Calculated properties

- bond scission of adsorbed CH₃C(C)CHC(CH)CH₃ that gives CH₃C(C)CHC(C)CH₃* and H* on ruthenium (0001): rev-vdW-DF2 C-H bond length in the transition state (breaking bond) 1.56 Å, abs(ν_imag) at the TS, rigid slab 778 cm^-1, q_ads(TS), net Bader charge -0.94 e, zero-point energy contribution to the forward activation barrier -0.10 eV